First-principles data

HfCoGa$_{5}$ in P4/mmm by DFT-PBEsol → ab-plane electron-phonon resistivity at 300 K 12.29 μΩ-cm, 300 K lattice-scattering resistivity along c 35.71 μΩ-cm, electron-phonon interaction constant lambda 0.367, electron mean free path at 300 K 8.562 nm
Ca2PdZn3 in R-3m by DFT (r2SCAN) → ab-plane electron-phonon resistivity at 300 K 15.33 μΩ-cm, 300 K lattice-scattering resistivity along c 18.53 μΩ-cm, electron-phonon interaction constant lambda 0.470, electron mean free path at 300 K 7.096 nm
Ca$_{2}$Pd$_{3}$Ge in R$\bar{3}$m by DFT (r2SCAN) → ab-plane electron-phonon resistivity at 300 K 17.53 μΩ-cm, 300 K lattice-scattering resistivity along c 8.694 μΩ-cm, electron-phonon interaction constant lambda 0.192, electron mean free path at 300 K 16.81 nm
BaRhSnGe$_{2}$ in I4mm by DFT (r2SCAN) → ab-plane electron-phonon resistivity at 300 K 25.83 μΩ-cm, 300 K lattice-scattering resistivity along c 22.49 μΩ-cm, electron-phonon interaction constant lambda 0.365, electron mean free path at 300 K 9.326 nm
CaScS2 in P63/mmc, on the lattice of CaYS2 by DFT-PBEsol → ab-plane electron-phonon resistivity at 300 K 41.10 μΩ-cm, 300 K lattice-scattering resistivity along c 40.18 μΩ-cm, electron-phonon interaction constant lambda 0.388, electron mean free path at 300 K 4.657 nm
V$_{5}$WC$_{3}$ in P3m1 by DFT (r2SCAN) → ab-plane electron-phonon resistivity at 300 K 29.43 μΩ-cm, 300 K lattice-scattering resistivity along c 20.69 μΩ-cm, electron-phonon interaction constant lambda 0.318, electron mean free path at 300 K 6.840 nm
Hf$_{4}$C$_{2}$SbP in P$\bar{6}$m2 by DFT (r2SCAN) → ab-plane electron-phonon resistivity at 300 K 47.73 μΩ-cm, 300 K lattice-scattering resistivity along c 541.6 μΩ-cm, electron-phonon interaction constant lambda 0.850, electron mean free path at 300 K 3.132 nm
SrAgIrGe$_{2}$ in I$\bar{4}$m2 by DFT (r2SCAN) → ab-plane electron-phonon resistivity at 300 K 27.34 μΩ-cm, 300 K lattice-scattering resistivity along c 27.75 μΩ-cm, electron-phonon interaction constant lambda 0.494, electron mean free path at 300 K 5.622 nm